Calculated properties

Calculations on Ag2PtF6 (space group R-3, No. 148) with DFT-PBEsol yield a formation energy from the elements of -1.18 eV atom⁻¹.

With SevenNet-l3i5 (machine-learned potential), we obtain for Ti2CAs (space group P6_3/mmc, No. 194) (remark: doubtful: it relaxed to a cell whose proportions differ from the given one's by over 8%) a formation energy from the elements of -0.98 eV atom⁻¹.

Calculations on Mo7Ge (space group Pm-3) with OFR2 yield a formation energy from the elements of 0.02 eV atom⁻¹.

With DFT (LDA), we obtain for TaMoCo6 (space group P4/mmm) a formation energy from the elements of -0.24 eV atom⁻¹.

With DFT-PBEsol, we obtain for Fr2BaPbF6 (space group R3, No. 146) a formation energy from the elements of -2.89 eV atom⁻¹.

With DFT-r2SCAN, we obtain for Ba3PtAu2P3 (space group R32, No. 155) a formation energy from the elements of -1.10 eV atom⁻¹.

With SCAN, we obtain for Sc3TiZn4 (space group P4/mmm, No. 123) (remark: doubtful: it includes the strain energy of another functional's geometry) a formation energy from the elements of -0.41 eV atom⁻¹.

With DFT-r2SCAN, we obtain for YCu3Sb2 (space group P-3m1) a formation energy from the elements of -0.37 eV atom⁻¹.

Calculations on La6SbPSe4 (space group C2/m, No. 12) with DFT-PBEsol yield a formation energy from the elements of -1.83 eV atom⁻¹.

Calculations on CuInAu2Sn2 (space group R3m, No. 160) with DFT-r2SCAN yield a formation energy from the elements of -0.09 eV atom⁻¹.

Calculations on NaAg3Cl3Br (space group P4/mmm, No. 123) with AM05 yield a formation energy from the elements of -0.66 eV atom⁻¹.

Calculations on Mg2Lu2Zr (space group I4/mmm) with DFT-PBEsol yield a formation energy from the elements of -0.04 eV atom⁻¹.

Calculations on Ge3Pb3C2 (space group R3m, No. 160) with DFT-PBEsol yield a formation energy from the elements of 0.58 eV atom⁻¹.

Calculations on LaAgOSe (space group P4/nmm, No. 129) with MACE-MPA-0 (machine-learned potential) yield a formation energy from the elements of -2.09 eV atom⁻¹.

Calculations on Lu2Ni2Ga (space group Immm, No. 71) with DFT-HSE06 (remark: doubtful: it includes the strain energy of another functional's geometry) yield a formation energy from the elements of -0.61 eV atom⁻¹.

With PET-OMat-S+D3(BJ) (machine-learned potential), we obtain for BAl4Sb5 (space group Cm) a formation energy from the elements of 0.10 eV atom⁻¹.

Calculations on KAg3Se2 (space group P-3m1, No. 164) with DFT-r2SCAN yield a formation energy from the elements of -0.48 eV atom⁻¹.

Calculations on MgLa2InN (space group P4/mmm) with PET-OMat-S (machine-learned potential) yield a formation energy from the elements of -0.76 eV atom⁻¹.

With DFT (LDA), we obtain for Lu2AlGaN4 (space group C2/m) (remark: doubtful: it includes the strain energy of another functional's geometry) a formation energy from the elements of -1.45 eV atom⁻¹.

With DFT-r2SCAN, we obtain for W3Ta2Mo7 (space group Immm, No. 71) a formation energy from the elements of -0.10 eV atom⁻¹.

With optB86b-vdW, we obtain for WTiSiGe3 (space group Amm2) a formation energy from the elements of -0.20 eV atom⁻¹.

With DFT-r2SCAN, we obtain for CrFeCoSi (space group F-43m, No. 216) (remark: doubtful) a formation energy from the elements of -0.19 eV atom⁻¹.

Calculations on W2Mo2Al3Pt (space group Cmm2) with DFT-HSE06 (remark: doubtful: it includes the strain energy of another functional's geometry) yield a formation energy from the elements of -0.18 eV atom⁻¹.

Calculations on Hg2GeTe4 (space group I-4, No. 82) with DFT-HSE06 yield a formation energy from the elements of -0.19 eV atom⁻¹.